Task: estimate the HISS result for the (100) surface of GdTe2 (P4/nmm) (8.8 Å film).
Answer: EA 4.63 eV

Q: What does PBEsol+D3(BJ) give for As4 Ga4 In1 P1(100) surface (Imm2, no. 44) (8.1 Å film)?
A: The EA is 3.92 eV.

Task: estimate the r2SCAN result for Cd1 O6 Te1 Ti1(11-20) surface (P312, no. 149) (10.3 Å film).
Answer: EA 5.33 eV

Task: estimate the HSE06 result for ordered MgS0.8Se0.2(100) surface (I4/mmm, no. 139) (5.6 Å film).
Answer: EA 3.69 eV

Task: estimate the vdW-DF3-opt2 result for the (10-10) surface of Tl2ZrF6 (P-3m1) (5.3 Å film).
Answer: EA 2.43 eV

Task: estimate the HSE12 result for Al1 Ga2 In1 Se6(110) surface (C2/c, no. 15) (8.4 Å film).
Answer: EA 4.08 eV

Q: What does LDA give for strontium peroxide(100) surface (Cmcm, no. 63) (7.7 Å film)?
A: The EA is 1.13 eV.

Q: What does PBEsol give for nickel tungstate(001) surface (P21/c, no. 14) (7.5 Å film) (remark: doubtful: the cell's symmetry or starting geometry may have kept it from a lower structure)?
A: The EA is 5.67 eV.

Q: What does LDA give for the (010) surface of Zn2SeTe (Cm) (10.4 Å film)?
A: The EA is 3.90 eV.

Q: What does LDA+U give for a free-standing 2D crystal of I1 N1 U1 (P4/nmm, no. 129) (2 layers)?
A: The EA is 4.03 eV.

Task: estimate the r2SCAN+rVV10 result for Co2 Nb1 Sb2 Sc1(110) surface (Pmn21, no. 31) (11.3 Å film).
Answer: EA 3.80 eV

Q: What does mBEEF give for As4 B1 Ga2 In1(010) surface (Cm, no. 8) (7.8 Å film)?
A: The EA is 4.23 eV.